DFT results

We ran MACE-MPA-0 (machine-learned potential) on orthorhombic CaCuOS (Cmcm) (remark: doubtful: it relaxed to a cell whose proportions differ from the given one's by over 8%) and found that its formation energy from the elements is -1.48 eV atom⁻¹.
When Ag2MnO2F (P-3m1) is calculated with PBE+U, the formation energy from the elements is -1.25 eV atom⁻¹.
We ran PBE on trigonal ordered Cd₀.₃₇₅Hg₀.₆₂₅S (P3m1) and found that its formation energy from the elements is -0.56 eV atom⁻¹.
When trigonal TaBGe₂ (P3m1) is calculated with r2SCAN, the formation energy from the elements is 0.28 eV atom⁻¹.
When triclinic ordered Na₃.₅Li₀.₅B₂O₅ (P1) is calculated with PBE, the formation energy from the elements is -2.11 eV atom⁻¹.
When cubic TiNbC₂ (Fd-3m) is calculated with PET-OMat-S (machine-learned potential), the formation energy from the elements is -0.73 eV atom⁻¹.
We ran r2SCAN+D3(BJ) on In7PAs6 (R3) and found that its formation energy from the elements is -0.37 eV atom⁻¹.
When rhombohedral BaNb₃O₆ (R3m) is calculated with LDA (remark: doubtful: it includes the strain energy of another functional's geometry), the formation energy from the elements is -2.65 eV atom⁻¹.
When Mg2Zn3O5 (I-4m2) is calculated with SCAN (remark: doubtful: it includes the strain energy of another functional's geometry), the formation energy from the elements is -2.16 eV atom⁻¹.
When orthorhombic KMn₃TaO₉ (Pmn2₁) is calculated with PBE+U, the formation energy from the elements is -2.18 eV atom⁻¹.
When rhombohedral Mg₂SiCO₆ (R32) is calculated with PBE, the formation energy from the elements is -2.26 eV atom⁻¹.
When α-Bi2Pd (C2/m) (started as P-1) is calculated with PBE+D3(BJ), the formation energy from the elements is -0.25 eV atom⁻¹.
We ran SevenNet-l3i5 (machine-learned potential) on trigonal ScLuAl₂O₆ (P-3m1) and found that its formation energy from the elements is -3.29 eV atom⁻¹.
We ran r2SCAN on tetragonal ordered Mo₀.₅W₀.₅Se₃ (P4mm) (remark: doubtful: it includes the strain energy of another functional's geometry) and found that its formation energy from the elements is 0.10 eV atom⁻¹.
We ran PBEsol on orthorhombic Al₂GaAs₃ (Imm2) and found that its formation energy from the elements is -0.39 eV atom⁻¹.
When monoclinic K₈GaNbO₈ (C2/m) is calculated with PBE, the formation energy from the elements is -1.49 eV atom⁻¹.